Simulation summary

AM05 run on Cs2SF4Cl2 (space group I4/m, tetragonal) (remark: doubtful) finished: mean electron effective mass = 2.46 electron masses